Calculated properties

Task: estimate the DFT (r2SCAN) result for Nb$_{3}$Ti$_{4}$C$_{3}$N$_{4}$ (I4mm, #107).
Answer: ΔE$_{f}$ -1.36 eV/atom

Q: What does DFT (PBEsol) give for Ni$_{5}$Cu$_{2}$ (C2/m, #12) (remark: doubtful: two programs disagree under PBEsol)?
A: The electronic density of states near the Fermi level (within about 0.4 eV) is 1.410 states/eV per atom.

Q: What does MGGAC give for an AlGaInAs$_{3}$(11$\bar{2}$0) slab (P3m1, #156) (8.2 Å film)?
A: The electron affinity χ is 4.00 eV.

Task: estimate the PET-OMAD-S (machine-learned potential) result for Sn$_{2}$GeTe$_{3}$Se (Cm, #8).
Answer: v$_{t}$ (polycrystal) 1.676 km s⁻¹ and Debye temperature Θ$_{D}$ from the average sound velocity 181.4 K

Q: What does BEEF-vdW give for a VNa$_{2}$KSe$_{4}$(1 0 0) slab (I$\bar{4}$2m, #121) (11.2 Å film)?
A: The valence band maximum below the vacuum level is 5.76 eV.

Task: estimate the DFT (r2SCAN) result for AlAg$_{2}$Mn$_{2}$S$_{6}$ (C2/m, #12).
Answer: magnetic moment 0.63 μ_B/atom

Task: estimate the r²SCAN+D4 result for K$_{3}$TeH (Pm$\bar{3}$m, #221).
Answer: theoretical widest DOS gap near the Fermi level E$_{F}$ 3.523 eV and theoretical E$_{gap}$ (HOMO-LUMO) 3.523 eV

Task: estimate the vdW-DF2 result for a neutral vacant tellurium site in V$_{3}$Te$_{2}$ (I4/mmm, #139) (25-atom cell).
Answer: electronic density of states near the Fermi level (within about 0.4 eV) 0.778 states/eV per atom